DFT results

At the PET-OMAD-S (machine-learned potential) level, Al3 V2 [#12] (uniaxial [001] strain of -1%) (remark: without LO-TO splitting) shows an ω_max(Γ) of 376 cm⁻¹.
According to PBEsol, Al1 Ga1 S3 [#9] (remark: without LO-TO splitting) has an ω_max(Γ) of 492 cm⁻¹.
At the PBEsol level, Ga2 In2 N3 Sb1 [#160] (under 16 GPa) (remark: without LO-TO splitting) shows an ω_max(Γ) of 696 cm⁻¹.
At the PBEsol level, Hg2 Li2 P1 Sb1 [#160] (remark: without LO-TO splitting) shows an ω_max(Γ) of 301 cm⁻¹.
At the HSE06+D3(BJ) level, H2 Hg2 O3 [#164] (keeping the H2Cd2O3 lattice) (remark: without LO-TO splitting) shows an ω_max(Γ) of 3848 cm⁻¹.
At the r2SCAN level, RbSc2Cl7 [Cmmm] (-3% biaxial strain in the (001) plane) (remark: without LO-TO splitting) shows an ω_max(Γ) of 344 cm⁻¹.
According to r2SCAN, Ga1 Nb2 Sb2 Sn1 [#115] (remark: without LO-TO splitting) has an ω_max(Γ) of 231 cm⁻¹.
According to MACE-MPA-0 (machine-learned potential), B1 Hf1 Na1 O4 [#82] (keeping the NaBTiO4 lattice) (remark: without LO-TO splitting) has an ω_max(Γ) of 888 cm⁻¹.
At the HSE06 level, Pb4 Se1 Te3 [#123] (remark: without LO-TO splitting) shows an ω_max(Γ) of 115 cm⁻¹.
At the PET-OMAD-S (machine-learned potential) level, Au2 La1 P2 Sr1 [#164] (uniaxial [11-20] strain of -2.4%) (remark: without LO-TO splitting) shows an ω_max(Γ) of 274 cm⁻¹.
According to MACE-MPA-0 (machine-learned potential), Fe1 Mn4 [#87] (under 6 GPa) (remark: without LO-TO splitting) has an ω_max(Γ) of 239 cm⁻¹.
According to MACE-MPA-0 (machine-learned potential), Ba2 O1 Te1 [#129] (keeping the Sr2OTe lattice) (remark: without LO-TO splitting) has an ω_max(Γ) of 419 cm⁻¹.
At the LDA level, Br6 Mo1 [#162] (remark: without LO-TO splitting) shows an ω_max(Γ) of 233 cm⁻¹.
According to PBEsol, Ge2 S1 Sn1 Te2 [#156] (under 2 GPa) (remark: without LO-TO splitting) has an ω_max(Γ) of 212 cm⁻¹.
At the EAM (force field) level, Mo1 Pd1 Ta2 [#123] (remark: without LO-TO splitting) shows an ω_max(Γ) of 176 cm⁻¹.
According to LDA, Cd3HgO4 [Pm-3m] (remark: without LO-TO splitting) has an ω_max(Γ) of 400 cm⁻¹.